DFT results

orthorhombic Ni$_{10}$NbCa [Pmmm] by DFT-r2SCAN → niobium 4d occupation number per atom 4.2, E$_F$-referenced center of mass of the occupied Nb 4d partial DOS -2.95 eV, nickel 3d occupation number per atom 8.9, E$_F$-referenced center of mass of the occupied Ni 3d partial DOS -2.10 eV
trigonal Mo$_2$NiTlO$_8$ [P$\bar{3}$m1] by r2SCAN+U → molybdenum 4d occupation number per atom 3.4, occupied Mo 4d band centre relative to the VBM -4.66 eV, oxygen 2p occupation number per atom 4.8, occupied O 2p band centre relative to the VBM -3.14 eV
orthorhombic MgSiAsP [I2$_1$2$_1$2$_1$] by DFT-r2SCAN → silicon 3p occupation number per atom 2.4, arsenic 4s occupation number per atom 1.6, occupied As 4s band centre relative to the VBM -10.39 eV, arsenic 4p occupation number per atom 4.1, occupied As 4p band centre relative to the VBM -2.21 eV, phosphorus 3p occupation number per atom 4.2
tetragonal Ga$_2$Co$_2$LaB [P4/mmm] by DFT-r2SCAN → gallium 4s occupation number per atom 1.1, E$_F$-referenced center of mass of the occupied Ga 4s partial DOS -6.64 eV, gallium 4p occupation number per atom 2.1, E$_F$-referenced center of mass of the occupied Ga 4p partial DOS -3.00 eV, boron 2p occupation number per atom 2.5, E$_F$-referenced center of mass of the occupied B 2p partial DOS -3.56 eV
Ti3GeO7 [P21/m] by r2SCAN+U → titanium 3d occupation number per atom 1.9, occupied Ti 3d band centre relative to the VBM -4.11 eV, germanium 4s occupation number per atom 1.7, occupied Ge 4s band centre relative to the VBM -4.61 eV, germanium 4p occupation number per atom 1.1, occupied Ge 4p band centre relative to the VBM -3.32 eV
monoclinic SnLa$_2$I$_8$ [C2/m] by r2SCAN+rVV10 → iodine 5p occupation number per atom 5.2, occupied I 5p band centre relative to the VBM -2.20 eV
monoclinic C$_{18}$H$_{20}$O$_8$P$_2$Pb [C2] by r2SCAN+rVV10 → lead 6s occupation number per atom 1.9, occupied Pb 6s band centre relative to the VBM -4.72 eV, lead 6p occupation number per atom 0.8, occupied Pb 6p band centre relative to the VBM -3.37 eV, hydrogen 1s occupation number per atom 0.7, occupied H 1s band centre relative to the VBM -5.14 eV
monoclinic VFe$_2$Br$_8$ [C2/m] by r2SCAN+U+rVV10 → iron 3d occupation number per atom 6.0, occupied Fe 3d band centre relative to the VBM -6.13 eV, vanadium 3d occupation number per atom 3.6, occupied V 3d band centre relative to the VBM -1.12 eV, bromine 4p occupation number per atom 5.4, occupied Br 4p band centre relative to the VBM -2.55 eV
triclinic Fe(C$_4$H$_4$N$_8$)(SCN)$_2$·2H$_2$O [P$\bar{1}$] by r2SCAN+rVV10 → iron 3d occupation number per atom 6.5, occupied Fe 3d band centre relative to the VBM -0.99 eV, carbon 2p occupation number per atom 2.2, occupied C 2p band centre relative to the VBM -6.12 eV, oxygen 2p occupation number per atom 5.0, occupied O 2p band centre relative to the VBM -6.26 eV
monoclinic IrRb$_4$O$_4$ [C2/m] by DFT-r2SCAN → rubidium 4p occupation number per atom 5.9, occupied Rb 4p band centre relative to the VBM -11.47 eV, iridium 5d occupation number per atom 6.7, occupied Ir 5d band centre relative to the VBM -3.82 eV, oxygen 2p occupation number per atom 5.1, occupied O 2p band centre relative to the VBM -2.91 eV
monoclinic Tl$_3$HSe$_2$O$_8$ [C2/m] by DFT-r2SCAN → thallium 6s occupation number per atom 1.9, occupied Tl 6s band centre relative to the VBM -2.19 eV, thallium 6p occupation number per atom 0.5, occupied Tl 6p band centre relative to the VBM -3.02 eV, hydrogen 1s occupation number per atom 0.4, occupied H 1s band centre relative to the VBM -7.41 eV
K2FeC4O4 [Fddd] by DFT-r2SCAN → oxygen 2p occupation number per atom 4.6, occupied O 2p band centre relative to the VBM -6.20 eV
monoclinic Sn$_3$Tl$_2$I$_8$ [C2/m] by r2SCAN+rVV10 → iodine 5p occupation number per atom 5.2, occupied I 5p band centre relative to the VBM -2.04 eV
hexagonal In$_3$IrRhZr$_3$ [P$\bar{6}$] by DFT-r2SCAN → indium 5s occupation number per atom 1.1, E$_F$-referenced center of mass of the occupied In 5s partial DOS -6.14 eV, indium 5p occupation number per atom 2.3, E$_F$-referenced center of mass of the occupied In 5p partial DOS -2.94 eV
tetragonal SnCrBiO$_6$ [P4$_2$nm] by r2SCAN+U → bismuth 6s occupation number per atom 1.0, occupied Bi 6s band centre relative to the VBM -9.71 eV, bismuth 6p occupation number per atom 1.1, occupied Bi 6p band centre relative to the VBM -4.89 eV, chromium 3d occupation number per atom 4.0, occupied Cr 3d band centre relative to the VBM -2.10 eV
cubic Zn$_6$PdCa$_{12}$ [Im$\bar{3}$] by DFT-r2SCAN → palladium 4d occupation number per atom 9.7, E$_F$-referenced center of mass of the occupied Pd 4d partial DOS -2.28 eV, zinc 3d occupation number per atom 10, E$_F$-referenced center of mass of the occupied Zn 3d partial DOS -7.38 eV